Computed values

crystal  space group  case  functional  remark  result
diamond cubic Si  Fd-3m  antimony-silicon pair (Sb_{Si}–Si_{i}), magnetic moment 0 μB in charge state +1 and 1 μB in charge state 0, metastable configuration in charge states +1 and 0  hybrid DFT (HSE06)  -  configuration coordinate displacement ΔQ for the +1/0 transition 1.17 amu^½ Å; peak atomic displacement for the +1/0 charge-state pair 0.09 angstrom
cubic Sc2O3  -  aluminum substitutional on scandium (AlSc), at the Sc site with 6 O neighbors (average distance 2.12 Å), spin moment 1 μB in the +1 charge state and 0 μB in the 0 charge state, with the +1 charge state in a metastable structure  HISS  -  configuration coordinate displacement ΔQ for the +1/0 transition 2.22 amu^½ Å; peak atomic displacement for the +1/0 charge-state pair 0.22 angstrom
zinc-blende GaAs  -  iridium substitutional on gallium (IrGa), net magnetization 1 μB (q = +1), 2 μB (q = 0)  DFT (r2SCAN)  the spin is unsure  configuration coordinate displacement ΔQ for the +1/0 transition 2.23 amu^½ Å; peak atomic displacement for the +1/0 charge-state pair 0.09 angstrom
rutile TiO2  P4_2/mnm  technetium substitutional on titanium (TcTi), net magnetization 1 μB (q = +2), 2 μB (q = +1)  DD-r2SCAN  depends on the cell's size  configuration coordinate displacement ΔQ for the +2/+1 transition 2.11 amu^½ Å; peak atomic displacement for the +2/+1 charge-state pair 0.11 angstrom
ordered Hf0.5Zr0.5O2  Pc  vacancy-hydrogen pair (V_{O}–H_{i}), O site, 2 Hf + 1 Zr neighbours at a mean 2.11 Å, net moment 0 μB at charge +3 and 1 μB at charge +2  hybrid DFT (HSE06)  one charge is never the lowest (negative U); the pair isn't bound at some charges  configuration coordinate displacement ΔQ for the +3/+2 transition 3.57 amu^½ Å; peak atomic displacement for the +3/+2 charge-state pair 0.23 angstrom
zinc-blende InP  F-43m  Cu on In's site, net spin 2 μB at charge 0 and 1 μB at charge -1  HISS  -  configuration coordinate displacement ΔQ for the 0/-1 transition 2.12 amu^½ Å; peak atomic displacement for the 0/-1 charge-state pair 0.09 angstrom
monoclinic HfO2  P21/c  Mg on Hf's site next to Ti on Hf's site, net spin 0 μB at charge 0 and 1 μB at charge -1, in a metastable form at charge -1  hybrid DFT (HSE06)  one charge is never the lowest (negative U)  configuration coordinate displacement ΔQ for the 0/-1 transition 1.68 amu^½ Å; peak atomic displacement for the 0/-1 charge-state pair 0.15 angstrom
InGaZnO4  P2/m  nitrogen-tin pair (NO–SnIn), cation-ordered cell, In site with 6 O neighbours (mean In–O 2.19 Å), O site with 1 Ga + 3 In neighbours (mean 2.15 Å), total moment 1 μB at q = +3 and 2 μB at q = +2, metastable configuration at q = +2  hybrid DFT (HSE06)  it has rearranged away from the named sites; one charge is never the lowest (negative U); the pair isn't bound at some charges  configuration coordinate displacement ΔQ for the +3/+2 transition 7.22 amu^½ Å; peak atomic displacement for the +3/+2 charge-state pair 0.62 angstrom